Computed values

When a surface O atom (bonded to 3 Ru, and to Al of the adsorbate; 0.1 Å above the adsorbate-free surface's top heavy atom) beside intact adsorbed Al(NMe2)3 on Ru(0001) with one hcp-bound O atom per four top-layer Ru atoms (2×2 periodicity) (adsorption density 0.99 nm⁻²) is calculated with PBEsol ΔSCF on r2SCAN+rVV10 geometries (remark: its lab check passed, but had no case like this), the oxygen 1s electron binding energy below the Fermi level after calibration against a single experimental peak is 531.11 eV.